First-principles data

| compound | case | method | remark | result |
|---|---|---|---|---|
| HfO2/SiO2 bilayer on (001) silicon | Si atom (bonded to 1 O at 1.64 Å and 3 Si at 2.38 to 2.47 Å; 1.3 Å from the defect's centre; 0.2 Å into the Si from the Si/SiO2 interface at the channel's lower face) at an O vacancy (charge 0; 0.9 Å into the amorphous SiO2 from the Si/SiO2 interface at the channel's lower face) in a stack | HSE06 ΔSCF | atoms' shifts narrowly missed their lab check; one small model of the interface; the frozen core made Si's shifts 12% too large in test molecules | Si 2p BE shift vs. the same atom without the defect -0.48 eV |
| SiO2 on Si(001) (model 4) | Si atom (bonded to 4 O at 1.60 to 1.62 Å; 6.1 Å into the amorphous SiO2 from the interface) in a stack | HSE06 ΔSCF | atoms' shifts narrowly missed their lab check; one small model of the interface; the frozen core made Si's shifts 12% too large in test molecules; includes this model's interface dipole | Si 2p core-electron binding energy shift (ΔCEBE), with the average inside the silicon set to zero 4.24 eV |
| Si3N4/Si(001) | Si atom (bonded to 1 H at 1.46 Å and 3 N at 1.68 to 1.72 Å; 1.9 Å into the amorphous Si3N4 from the interface) in a stack | HSE06 ΔSCF | atoms' shifts narrowly missed their lab check; one small model of the interface; the frozen core made Si's shifts 12% too large in test molecules; includes this model's interface dipole | Si 2p core-electron binding energy shift (ΔCEBE), with the average inside the silicon set to zero 1.57 eV |
| 4H-CSi | O_C-B_C pair, 4H polytype, charge +1, on the C site with 4 Si at 1.89 Å and the C site with 4 Si at 1.88 to 1.90 Å, atom: Si with 2 C at 1.83 to 1.84 Å, 1 B at 1.85 Å and 1 O at 2.33 Å, 1.8 Å from the defect | HSE06 ΔSCF on r2SCAN geometries | such values missed their lab check; the frozen core may make Si's shifts 10 to 20% too large | Si 2p binding energy shift with respect to the corresponding site in the pristine bulk 0.44 eV; Si 2p XPS chemical shift vs. the mean of all silicon sites in the defect-free crystal 0.46 eV |
| SiO2 on Si0.75Ge0.25(110) biaxially strained to the Si lattice constant | Si atom (bonded to 4 O at 1.61 to 1.63 Å; 4.9 Å from the defect's centre; 5.0 Å into the amorphous SiO2 from the interface) at a Si dangling bond (backed by three O) (charge 0; spin moment 1 μB; 4.3 Å into the amorphous SiO2 from the interface) in a stack | HSE06 ΔSCF | atoms' shifts narrowly missed their lab check; one small model of the interface; the mean of any spin-split line; the frozen core made Si's shifts 12% too large in test molecules | Si 2p BE shift vs. the same atom without the defect 0.00 eV |
| amorphous SiO2 with an orthorhombic Hf0.5Zr0.5O2(100) overlayer | Si atom (bonded to 4 O at 1.61 to 1.74 Å and 1 H at 1.62 Å; bonded to the added H; 0.5 Å into the amorphous SiO2 from the interface) at interstitial H (charge -1; 0.4 Å into the amorphous SiO2 from the interface) in a stack | PBEsol ΔSCF on HSE06 geometries | atoms' shifts narrowly missed their lab check; one small model of the interface; the alloy is an ordered stand-in; the frozen core made Si's shifts 12% too large in test molecules | Si 2p binding energy shift relative to the average inside the defect-free amorphous SiO2 -1.32 eV; initial-state (IS) core-level shift ΔE_IS of Si 2p, with the mean binding energy inside the defect-free amorphous SiO2 taken as zero -0.56 eV; Si 2p final-state shift, referenced to the mean peak position in the interior of the pristine amorphous SiO2 -0.76 eV |
| Si | B_Si-As_Si pair, charge 0, atom: Si with 3 Si at 2.36 to 2.37 Å and 1 As at 2.44 Å, 2.4 Å from the defect | HSE06 ΔSCF on r2SCAN geometries | such values missed their lab check; one k-point can split like atoms by about 0.3 eV; the frozen core may make Si's shifts 10 to 20% too large | Si 2p core-level shift relative to the perfect crystal 0.47 eV |
| amorphous SiO2 on amorphous InGaZnO4 | Si atom (bonded to 4 O at 1.58 to 1.76 Å; 3.0 Å from the defect's centre; 5.4 Å into the amorphous SiO2 from the interface) at an O vacancy (charge +2; 3.0 Å into the amorphous SiO2 from the interface) in a stack | r2SCAN ΔSCF on HSE06 geometries | atoms' shifts narrowly missed their lab check; one small model of the interface; includes a wider rearrangement of the stack; atoms move off their sites; the frozen core made Si's shifts 12% too large in test molecules; not converged with the cell's size | Si 2p BE shift vs. the same atom without the defect 1.57 eV |
| HfO2/Si(001) | Si atom (bonded to 1 O at 1.67 Å, 2 Si at 2.39 to 2.45 Å and 1 Hf at 2.93 Å; 1.4 Å from the defect's centre; 0.2 Å into the Si from the interface) at an O vacancy (charge 0; 0.9 Å into the amorphous HfO2 from the interface) in a stack | r2SCAN ΔSCF on HSE06 geometries | atoms' shifts narrowly missed their lab check; one small model of the interface; the frozen core made Si's shifts 12% too large in test molecules | Si 2p BE shift vs. the same atom without the defect -1.16 eV |
| Si3N4 on polar-face Al0.25Ga0.75N | Si atom (bonded to 1 H at 1.48 Å and 3 N at 1.75 to 1.81 Å; 1.0 Å into the amorphous Si3N4 from the interface at the N face (000-1) of Al0.25Ga0.75N) in a stack | r2SCAN ΔSCF on HSE06 geometries | atoms' shifts narrowly missed their lab check; one small model of the interface; the frozen core made Si's shifts 12% too large in test molecules | ΔE_B(Si 2p) referenced to the average line position inside the a-Si3N4 layer -0.15 eV |
| SiO2 on 4H-SiC(0001) and (000-1) | Si atom (bonded to 1 N at 1.67 Å and 3 C at 1.89 to 1.90 Å; bonded to the added N; 5.7 Å into the 4H-SiC from the interface at the Si face (0001) of 4H-SiC) at a C vacancy with 3 N in place of 3 Si beside it (charge -3; 3.8 Å into the 4H-SiC from the interface at the Si face (0001) of 4H-SiC) in a stack | HSE06 ΔSCF | atoms' shifts narrowly missed their lab check; one small model of the interface; includes a wider rearrangement of the stack; atoms move off their sites; the frozen core made Si's shifts 12% too large in test molecules | Si 2p BE shift vs. the same atom without the defect -0.96 eV |
| SiO2 on relaxed Si0.5Ge0.5(001) | Si atom (bonded to 4 O at 1.60 to 1.62 Å; 6.0 Å into the amorphous SiO2 from the interface) in a stack | HSE06 ΔSCF | atoms' shifts narrowly missed their lab check; one small model of the interface; the alloy is an ordered stand-in; the frozen core made Si's shifts 12% too large in test molecules; includes this model's interface dipole | ΔE_B(Si 2p) referenced to the average line position inside the Si0.5Ge0.5 4.12 eV |